Computed values

- hexagonal WSi2 [P6222, No. 180]: PBEsol softest optical mode frequency at q = 0 (negative if unstable) 154.3 cm⁻¹